Relaxed structures from a DFT study of one added water molecule (whole or as two hydroxyls) in amorphous Ga-Zn oxide (Ga:Zn = 1:1)

They can include metastable forms and reference structures, such as a clean host or a free molecule. Learned potentials proposed many of the starting structures, and made any amorphous part.

A periodic cell (Ga36H2O91Zn36), relaxed in r2SCAN:
165
Lattice="12.5286 0 0 0 12.5286 0 0 0 12.5286" pbc="T T T"
Zn 9.072 4.516 0.106
O 8.595 10.079 0.199
O 2.3 2.553 0.263
O 4.374 0.577 0.437
Ga 2.785 7.372 0.45
O 1.471 8.762 0.404
Zn 10.055 11.261 0.414
O 7.454 1.092 0.45
Ga 11.815 3.061 0.52
O 9.952 2.836 0.647
O 3.366 5.386 0.572
O 4.306 8.491 0.747
O 11.918 10.584 0.922
O 12.518 4.776 1
O 5.611 3.816 1.123
O 11.382 7.535 1.166
Ga 6.847 6.425 1.454
Ga 0.052 8.934 1.55
Zn 6.31 2.189 1.733
Ga 7.724 9.709 1.733
Zn 12.185 12.406 1.736
Zn 9.062 1.454 1.807
O 8.381 5.351 1.757
O 7.87 7.88 1.795
O 12.359 1.964 1.884
Zn 9.683 7.173 2.024
Ga 4.254 4.671 2.142
Ga 4.295 9.671 2.138
O 10.039 12.385 2.11
O 1.992 6.917 2.185
O 6.027 10.321 2.158
Zn 1.76 2.278 2.299
O 3.164 11.062 2.294
Zn 4.173 0.184 2.406
Ga 1.183 5.298 2.396
O 5.399 6.25 2.565
O 2.513 4.085 2.754
O 6.003 0.7 2.965
O 7.942 2.57 3.021
O 0.599 9.131 3.337
O 8.559 10.206 3.301
O 3.083 1.417 3.381
Ga 8.527 4.319 3.362
O 0.509 12.248 3.438
Zn 11.228 2.703 3.501
O 10.31 4.328 3.613
Zn 1.773 10.861 3.635
O 5.059 3.761 3.676
O 3.978 8.713 3.74
O 10.267 7.528 3.829
Zn 6.544 11.297 3.754
Ga 9.638 11.765 3.842
Ga 5.357 7.493 3.929
Zn 2.057 7.861 3.89
O 0.421 5.382 4.088
Ga 7.02 1.506 4.389
O 10.554 1.008 4.506
O 0.361 2.496 4.54
Ga 3.906 2.538 4.546
Zn 8.703 8.559 4.46
Zn 11.54 8.969 4.477
Zn 11.104 5.907 4.635
O 6.766 8.348 4.625
O 7.595 5.244 4.656
O 7.997 12.406 4.661
Ga 12.405 0.717 4.794
O 10.681 10.644 4.879
Ga 5.816 4.838 4.959
Ga 1.165 4.038 5.148
O 4.705 6.311 5.187
O 5.335 1.679 5.438
O 2.489 10.592 5.405
O 5.598 11.172 5.441
Zn 4.234 9.816 5.51
O 2.885 3.613 5.599
O 2.212 7.562 5.807
O 7.825 2.402 5.873
O 11.906 7.912 6.127
Zn 9.534 1.558 6.195
Zn 4.666 0.033 6.36
O 10.425 5.467 6.444
Zn 8.518 5.84 6.391
O 8.914 7.869 6.386
Zn 7.498 11.708 6.513
O 0.048 12.493 6.467
O 5.607 4.077 6.578
Ga 3.74 6.976 6.644
Zn 6.818 8.199 6.557
Zn 10.831 11.215 6.689
O 2.878 0.49 6.786
Ga 1.694 11.507 6.78
O 0.775 4.501 6.9
Ga 6.342 2.396 7.011
Ga 0.978 8.259 6.997
O 4.69 8.539 6.989
O 10.873 2.56 7.154
O 9.326 12.386 7.238
Ga 11.511 4.265 7.305
Ga 10.498 7.969 7.317
O 6.883 6.398 7.426
O 0.617 10.044 7.363
Zn 2.741 4.059 7.503
O 7.138 9.945 7.498
O 6.363 0.544 7.597
Zn 12.036 1.267 7.891
O 3.778 5.705 7.975
O 10.334 9.789 7.976
Ga 5.624 5.124 8.126
O 3.794 2.599 8.344
Ga 2.501 1.256 8.464
O 1.427 7.619 8.637
Zn 5.397 9.358 8.593
Ga 8.612 9.841 8.6
O 0.973 2.22 8.732
O 6.345 3.246 8.766
O 1.833 11.882 8.768
O 4.84 11.212 8.871
O 10.94 7.286 8.979
Zn 0.005 10.903 8.976
O 8.852 5.305 9.121
O 11.623 4.414 9.187
Ga 6.405 12.179 9.242
O 11.551 0.001 9.293
Zn 9.596 0.08 9.258
Zn 7.653 6.839 9.281
H 10.09 2.447 9.578
Zn 8.027 3.668 9.611
O 8.066 11.389 9.628
O 9.216 2.055 9.739
Ga 4.922 2.349 9.787
Ga 10.476 5.73 9.825
O 5.989 5.763 9.844
Ga 3.312 11.559 9.817
Zn 2.093 6.316 9.879
Zn 12.51 8.03 9.89
O 8.3 8.54 9.851
Ga 0.48 3.484 9.985
O 3.338 0.912 10.294
O 6.091 1.026 10.446
O 2.004 4.404 10.381
O 5.605 8.664 10.382
O 12.407 9.857 10.62
Ga 5.131 6.982 10.93
O 4.606 3.585 11.11
O 0.432 6.627 11.118
O 3.333 7.1 11.15
Zn 7.525 9.802 11.149
H 11.557 9.981 11.061
Zn 12.028 0.571 11.162
O 2.998 10.566 11.239
O 12.172 2.567 11.33
O 7.711 3.67 11.549
O 6.059 11.021 11.622
O 10.191 0.159 11.66
Zn 8.921 1.667 11.721
O 10.355 5.607 11.68
Zn 4.61 9.722 11.761
Ga 2.962 4.034 11.925
Ga 6.069 4.358 11.929
Ga 2.726 0.893 12.113
Zn 1.263 10.523 12.12
Ga 6.019 0.208 12.18
O 1.094 12.512 12.231
O 6.218 6.205 12.288
Ga 11.903 6.244 12.492

A periodic cell (Ga36H2O91Zn36), relaxed in HSE06:
165
Lattice="12.5286 0 0 0 12.5286 0 0 0 12.5286" pbc="T T T"
Zn 9.069 4.513 0.105
O 2.317 2.547 0.246
O 8.6 10.078 0.215
O 4.376 0.569 0.422
O 7.45 1.092 0.437
O 1.48 8.765 0.415
Zn 10.062 11.253 0.425
Ga 11.809 3.065 0.529
Ga 2.793 7.379 0.461
O 3.365 5.384 0.572
O 9.951 2.835 0.651
O 4.304 8.502 0.751
O 11.925 10.587 0.933
O 12.514 4.781 1.007
O 5.598 3.805 1.119
O 11.388 7.544 1.166
Ga 6.849 6.427 1.443
Ga 0.059 8.938 1.549
Zn 6.318 2.185 1.728
Ga 7.724 9.703 1.741
Zn 9.048 1.443 1.796
O 8.369 5.346 1.753
O 7.874 7.877 1.775
Zn 12.153 12.405 1.777
O 12.364 1.974 1.889
Zn 9.687 7.189 2.024
Ga 4.257 4.677 2.135
Ga 4.301 9.671 2.143
O 10.034 12.383 2.129
O 1.994 6.913 2.187
O 6.032 10.31 2.164
Zn 1.779 2.288 2.262
O 3.179 11.058 2.312
Zn 4.171 0.19 2.393
Ga 1.187 5.297 2.397
O 5.406 6.254 2.555
O 2.518 4.088 2.739
O 6 0.701 2.966
O 7.938 2.566 3.019
O 0.603 9.13 3.334
O 8.557 10.202 3.304
O 3.088 1.43 3.365
Ga 8.521 4.314 3.351
Zn 11.238 2.705 3.514
O 0.507 12.248 3.457
O 10.299 4.319 3.597
Zn 1.779 10.868 3.644
O 5.058 3.776 3.672
O 3.988 8.708 3.738
O 10.272 7.524 3.829
Zn 6.539 11.304 3.751
Ga 5.362 7.487 3.923
Zn 2.062 7.866 3.889
Ga 9.631 11.758 3.852
O 0.421 5.361 4.084
Ga 7.02 1.504 4.385
O 10.554 1.004 4.514
Ga 3.908 2.55 4.524
Zn 8.709 8.557 4.465
Zn 11.549 8.961 4.482
O 0.344 2.489 4.573
Zn 11.097 5.886 4.624
O 6.774 8.326 4.618
O 7.596 5.227 4.653
O 7.993 12.405 4.654
Ga 12.398 0.713 4.807
O 10.672 10.635 4.878
Ga 5.819 4.837 4.958
Ga 1.16 4.026 5.152
O 4.714 6.311 5.18
O 5.332 1.693 5.426
O 2.493 10.604 5.417
O 5.588 11.18 5.436
Zn 4.234 9.816 5.509
O 2.884 3.613 5.58
O 2.214 7.57 5.814
O 7.821 2.389 5.87
O 11.909 7.927 6.146
Zn 9.537 1.561 6.197
Zn 4.66 0.052 6.344
O 10.433 5.442 6.434
Zn 8.528 5.838 6.38
O 8.923 7.862 6.388
Zn 6.821 8.191 6.549
Zn 7.481 11.711 6.507
O 0.045 12.487 6.475
O 5.618 4.08 6.575
Ga 3.747 6.98 6.631
Zn 10.821 11.208 6.685
O 2.874 0.489 6.803
Ga 1.694 11.509 6.789
O 0.775 4.474 6.902
Ga 6.342 2.398 7.003
Ga 0.983 8.264 7.008
O 4.696 8.534 6.982
O 10.861 2.556 7.191
O 9.316 12.381 7.224
Ga 11.513 4.257 7.314
Ga 10.498 7.981 7.322
O 6.895 6.396 7.427
O 0.63 10.045 7.38
Zn 2.763 4.067 7.481
O 7.136 9.939 7.491
O 6.35 0.55 7.591
Zn 12.046 1.264 7.897
O 3.795 5.707 7.948
O 10.317 9.79 7.976
Ga 5.632 5.133 8.117
O 3.785 2.606 8.351
Ga 2.501 1.261 8.473
O 1.409 7.614 8.644
Zn 5.396 9.36 8.589
Ga 8.6 9.841 8.596
O 0.971 2.207 8.761
O 6.343 3.245 8.756
O 1.84 11.884 8.772
O 4.844 11.21 8.879
O 10.917 7.287 8.981
Zn 0.026 10.918 8.993
O 8.856 5.298 9.143
Zn 9.588 0.083 9.224
O 11.634 4.427 9.191
Ga 6.399 12.185 9.232
Zn 7.658 6.831 9.288
O 11.538 12.526 9.295
H 10.068 2.436 9.545
Zn 8.016 3.665 9.621
O 8.058 11.396 9.613
O 9.206 2.046 9.738
Ga 4.926 2.36 9.778
Ga 10.479 5.729 9.832
O 5.983 5.766 9.836
O 8.285 8.549 9.848
Ga 3.317 11.562 9.814
Zn 2.062 6.334 9.918
Zn 12.485 8.033 9.887
Ga 0.479 3.486 9.993
O 3.346 0.909 10.282
O 6.078 1.023 10.436
O 1.99 4.413 10.399
O 5.59 8.65 10.372
O 12.41 9.858 10.623
Ga 5.125 6.974 10.924
O 4.608 3.588 11.104
O 0.406 6.641 11.125
H 11.572 9.995 11.073
Zn 12.03 0.581 11.161
O 3.334 7.094 11.166
Zn 7.547 9.82 11.155
O 3.011 10.569 11.231
O 12.174 2.58 11.343
O 7.702 3.677 11.553
O 6.069 11.018 11.627
O 10.211 0.165 11.697
Zn 8.942 1.661 11.72
O 10.354 5.609 11.685
Zn 4.618 9.716 11.748
Ga 2.967 4.037 11.922
Ga 6.062 4.353 11.937
Ga 2.734 0.891 12.094
Zn 1.28 10.522 12.117
Ga 6.018 0.207 12.166
O 1.113 12.512 12.198
O 6.208 6.198 12.285
Ga 11.896 6.244 12.502

A periodic cell (Ga36H2O91Zn36), relaxed in r2SCAN:
165
Lattice="12.5286 0 0 0 12.5286 0 0 0 12.5286" pbc="T T T"
O 8.785 9.968 0.037
Zn 9.064 4.538 0.106
O 2.29 2.524 0.287
O 1.503 8.665 0.336
Ga 2.82 7.326 0.448
O 4.294 0.514 0.472
O 7.37 1.071 0.487
Ga 11.758 3.024 0.538
O 9.894 2.827 0.617
O 3.33 5.383 0.583
H 10.075 12.242 0.554
O 4.315 8.469 0.772
O 12.486 4.748 1.023
O 5.59 3.843 1.086
O 12.051 10.423 1.074
O 11.401 7.552 1.155
Ga 6.855 6.459 1.448
Ga 7.852 9.737 1.605
O 7.917 7.898 1.729
Ga 0.246 8.781 1.652
Zn 9.041 1.503 1.803
Zn 6.238 2.225 1.763
O 8.374 5.359 1.769
Zn 12.163 12.291 1.779
O 12.34 1.937 1.894
Zn 9.704 7.159 2.035
O 10.055 12.436 2.007
Ga 4.259 4.683 2.144
O 6.116 10.265 2.122
O 1.926 6.93 2.211
Ga 4.36 9.641 2.168
Zn 1.737 2.276 2.298
Zn 4.12 0.172 2.448
Ga 1.168 5.276 2.413
O 3.215 11.007 2.419
O 5.419 6.261 2.576
O 2.521 4.086 2.756
O 5.953 0.706 2.952
O 7.899 2.575 3.014
O 8.65 10.183 3.194
O 3.048 1.425 3.404
Ga 8.516 4.314 3.363
O 0.684 9.072 3.439
Zn 11.24 2.671 3.481
O 0.529 12.208 3.471
O 10.298 4.285 3.618
O 5.069 3.758 3.669
Zn 1.796 10.828 3.744
Zn 6.531 11.278 3.699
Ga 9.657 11.746 3.74
O 10.291 7.496 3.837
O 4.014 8.69 3.78
Ga 5.407 7.487 3.962
Zn 2.114 7.788 3.975
O 0.415 5.349 4.11
Ga 6.989 1.479 4.371
Zn 8.741 8.578 4.433
O 10.563 0.961 4.457
Ga 3.893 2.555 4.54
Zn 11.566 8.934 4.496
O 0.358 2.47 4.553
Zn 11.095 5.862 4.646
O 6.813 8.363 4.637
O 7.982 12.371 4.565
O 7.6 5.239 4.669
Ga 12.418 0.693 4.816
O 10.67 10.612 4.82
Ga 5.825 4.824 4.972
Ga 1.153 4.008 5.176
O 4.726 6.305 5.205
O 5.304 1.669 5.436
O 5.568 11.192 5.406
Zn 4.217 9.813 5.544
O 2.443 10.539 5.548
O 2.893 3.637 5.6
O 7.798 2.363 5.853
O 2.218 7.533 5.896
Zn 9.538 1.571 6.086
O 11.911 7.908 6.162
Zn 4.584 0.036 6.324
O 10.43 5.421 6.446
Zn 8.537 5.834 6.407
O 8.933 7.876 6.39
Zn 7.427 11.69 6.438
O 12.515 12.468 6.501
O 5.61 4.056 6.586
Zn 6.858 8.195 6.575
Zn 10.812 11.21 6.613
Ga 3.775 6.961 6.681
O 2.814 0.469 6.817
O 0.771 4.436 6.931
Ga 1.616 11.47 6.918
Ga 6.324 2.373 7.015
O 4.726 8.529 7.002
O 10.86 2.51 7.121
Ga 0.966 8.259 7.073
O 9.27 12.367 7.097
Ga 11.496 4.213 7.327
Ga 10.5 7.979 7.345
O 6.89 6.377 7.427
Zn 2.749 4.061 7.513
O 0.521 10.026 7.484
O 7.133 9.969 7.495
O 6.334 0.529 7.59
Zn 11.954 1.211 7.967
O 3.808 5.684 7.997
O 10.327 9.834 7.983
Ga 5.65 5.088 8.151
O 3.752 2.581 8.366
Ga 2.45 1.239 8.5
Zn 5.403 9.384 8.594
Ga 8.6 9.898 8.613
O 1.377 7.647 8.728
O 0.892 2.143 8.812
O 6.346 3.228 8.783
O 1.768 11.896 8.833
Zn 9.43 0.347 8.959
O 10.924 7.318 9.006
O 4.834 11.212 8.959
O 8.88 5.286 9.092
Zn 12.103 10.683 9.061
O 11.641 4.438 9.187
Ga 6.404 12.205 9.242
Zn 7.681 6.806 9.271
O 11.366 12.477 9.368
Zn 8.187 3.57 9.495
O 8.069 11.428 9.652
Ga 4.894 2.343 9.802
Ga 10.495 5.739 9.826
O 8.283 8.536 9.8
Ga 3.258 11.555 9.841
O 9.031 1.908 9.898
O 6.001 5.763 9.866
Zn 2.021 6.299 9.92
Ga 0.427 3.46 10.015
Zn 12.465 8.112 10.018
O 3.301 0.912 10.332
O 1.959 4.375 10.409
O 5.597 8.7 10.396
O 6.027 0.99 10.503
O 12.059 9.84 10.816
Ga 5.123 7.008 10.902
Zn 12.11 0.562 11.049
O 4.573 3.599 11.103
O 0.368 6.577 11.098
O 3.334 7.077 11.134
Zn 7.469 9.72 11.13
O 2.956 10.593 11.295
O 12.169 2.508 11.371
O 7.674 3.791 11.503
Zn 8.373 1.903 11.626
H 9.513 12.076 11.558
O 10.325 5.635 11.684
Zn 4.56 9.722 11.789
O 6.096 10.939 11.797
Ga 2.93 4.008 11.938
Ga 6.022 4.435 11.878
Zn 1.134 10.421 12.013
Ga 2.657 0.848 12.131
O 10.325 12.251 12.059
Ga 5.926 0.148 12.23
O 1.02 12.467 12.242
O 6.179 6.259 12.299
Zn 10.688 10.021 12.258
Ga 11.889 6.214 12.508

A periodic cell (Ga36H2O91Zn36), relaxed in HSE06:
165
Lattice="12.5286 0 0 0 12.5286 0 0 0 12.5286" pbc="T T T"
O 8.793 9.978 0.041
Zn 9.062 4.55 0.109
O 2.303 2.519 0.267
O 1.513 8.671 0.353
O 4.3 0.51 0.453
O 7.368 1.077 0.472
Ga 11.751 3.027 0.547
Ga 2.828 7.333 0.457
H 10.055 12.244 0.538
O 9.886 2.822 0.615
O 3.331 5.384 0.582
O 4.314 8.478 0.776
O 12.479 4.751 1.033
O 5.574 3.829 1.085
O 12.053 10.428 1.073
O 11.406 7.559 1.154
Ga 6.859 6.465 1.439
Ga 7.858 9.738 1.608
O 7.927 7.899 1.696
Ga 0.247 8.789 1.65
Zn 9.024 1.492 1.802
Zn 6.247 2.218 1.757
O 8.364 5.359 1.77
Zn 12.109 12.273 1.831
O 12.336 1.946 1.899
Zn 9.709 7.176 2.039
O 10.04 12.432 2.033
Ga 4.261 4.689 2.136
O 6.125 10.257 2.126
O 1.931 6.922 2.215
Ga 4.37 9.641 2.172
Zn 1.746 2.282 2.266
Zn 4.12 0.179 2.427
Ga 1.171 5.275 2.416
O 3.235 11.005 2.435
O 5.428 6.266 2.568
O 2.524 4.087 2.737
O 5.952 0.706 2.955
O 7.893 2.573 3.016
O 8.65 10.178 3.195
O 3.052 1.435 3.383
Ga 8.509 4.311 3.356
O 0.684 9.074 3.434
Zn 11.248 2.67 3.499
O 0.52 12.204 3.491
O 10.287 4.276 3.6
O 5.065 3.774 3.665
Zn 1.805 10.838 3.746
Zn 6.52 11.287 3.697
O 10.296 7.494 3.839
O 4.027 8.686 3.778
Ga 9.642 11.74 3.757
Ga 5.413 7.481 3.957
Zn 2.121 7.8 3.972
O 0.413 5.323 4.107
Ga 6.986 1.477 4.371
Zn 8.75 8.582 4.443
O 10.56 0.957 4.471
Ga 3.892 2.564 4.516
Zn 11.576 8.931 4.505
O 0.348 2.457 4.578
Zn 11.089 5.843 4.635
O 6.825 8.338 4.631
O 7.975 12.37 4.565
O 7.599 5.223 4.667
Ga 12.407 0.686 4.831
O 10.653 10.6 4.828
Ga 5.825 4.823 4.971
Ga 1.147 3.992 5.181
O 4.734 6.306 5.198
O 5.299 1.682 5.424
O 5.557 11.199 5.403
Zn 4.216 9.812 5.545
O 2.89 3.635 5.578
O 2.449 10.556 5.553
O 7.79 2.351 5.853
O 2.223 7.545 5.899
Zn 9.535 1.57 6.102
O 11.915 7.921 6.18
Zn 4.577 0.054 6.313
O 10.436 5.399 6.435
Zn 8.547 5.837 6.397
O 8.945 7.874 6.397
Zn 7.412 11.697 6.441
O 12.509 12.458 6.509
O 5.614 4.059 6.582
Zn 6.862 8.189 6.567
Zn 10.792 11.214 6.614
Ga 3.782 6.967 6.668
O 2.809 0.469 6.833
O 0.772 4.407 6.933
Ga 1.616 11.471 6.924
Ga 6.32 2.377 7.006
O 4.731 8.527 6.998
O 10.858 2.508 7.137
Ga 0.972 8.259 7.083
O 9.258 12.368 7.106
Ga 11.499 4.206 7.331
O 6.902 6.374 7.425
Ga 10.504 7.994 7.354
Zn 2.774 4.064 7.489
O 0.539 10.022 7.499
O 7.135 9.963 7.487
O 6.316 0.537 7.586
Zn 11.963 1.211 7.968
O 3.822 5.686 7.972
O 10.321 9.838 7.988
Ga 5.656 5.098 8.142
O 3.74 2.585 8.374
Ga 2.448 1.24 8.51
Zn 5.406 9.383 8.594
Ga 8.593 9.898 8.606
O 1.367 7.636 8.731
O 6.338 3.232 8.77
O 1.77 11.894 8.834
O 0.889 2.126 8.851
Zn 9.428 0.337 8.976
O 10.909 7.314 9.008
O 4.835 11.207 8.959
O 8.882 5.279 9.11
Zn 12.122 10.697 9.069
O 11.65 4.448 9.188
Ga 6.393 12.21 9.232
Zn 7.686 6.799 9.273
O 11.364 12.481 9.371
Zn 8.169 3.566 9.504
O 8.051 11.425 9.638
Ga 4.898 2.354 9.792
Ga 10.494 5.735 9.829
O 8.274 8.542 9.791
Ga 3.259 11.55 9.833
O 9.012 1.903 9.894
O 5.997 5.771 9.855
Ga 0.427 3.468 10.023
Zn 2.013 6.315 9.951
Zn 12.451 8.103 10.014
O 3.309 0.902 10.316
O 1.95 4.384 10.425
O 5.598 8.69 10.395
O 6.011 0.99 10.487
O 12.065 9.836 10.813
Ga 5.127 7.003 10.901
Zn 12.137 0.584 11.031
O 4.576 3.602 11.098
O 0.364 6.588 11.117
O 3.344 7.077 11.149
Zn 7.479 9.731 11.13
O 2.966 10.575 11.273
O 12.16 2.526 11.38
O 7.672 3.796 11.513
H 9.48 12.03 11.586
Zn 8.433 1.929 11.65
O 10.333 5.634 11.688
Zn 4.569 9.72 11.781
O 6.103 10.943 11.799
Ga 2.938 4.012 11.936
Ga 6.02 4.423 11.891
Zn 1.147 10.42 12.005
Ga 2.67 0.848 12.109
O 10.285 12.274 12.062
Ga 5.933 0.154 12.209
O 1.046 12.466 12.193
O 6.175 6.247 12.298
Zn 10.7 10.019 12.256
Ga 11.887 6.214 12.518
